At the hybrid DFT (HSE06) level, the (010) surface of SrWO4 in P2/c (11.6 Å film) shows an ionization potential (IP) of 7.98 eV.
According to hybrid DFT (HSE06), a (110) slab of ordered Mg₀.₅Zn₀.₅Te (about 11 Å thick, with S for the outermost Te) has an ionization potential (IP) of 5.94 eV.